* fcc La (Fm-3m), r2SCAN structure: LAK (remark: the structure isn't fully relaxed; the lattice has imaginary phonons at 295 K in one or more functionals) ⟨vF⟩ 4.90 ×10⁵ m/s